TiZrSe<sub>6</sub> (Pm) / r2SCAN+D3(BJ) / mean distance from Zr to its 8 nearest neighbours: 2.760 Å / mean distance from Ti to its 8 nearest neighbours: 2.689 Å
ZrHf<sub>3</sub>Y<sub>4</sub>Sb<sub>4</sub> (C2/m) / DFT (r2SCAN) / mean distance from Zr to its 8 nearest neighbours: 3.037 Å / mean distance from Hf to its 8 nearest neighbours: 3.030 Å
Zn<sub>6</sub>ZrHfY<sub>4</sub> (C2/m) / DFT (r2SCAN) / mean distance from Zr to its 8 nearest neighbours: 3.022 Å / mean distance from Hf to its 8 nearest neighbours: 2.973 Å
Zn<sub>3</sub>Ag<sub>3</sub>Au<sub>3</sub>ZrHf<sub>2</sub> (Imm2) / DFT (r2SCAN) / mean distance from Zr to its 8 nearest neighbours: 2.851 Å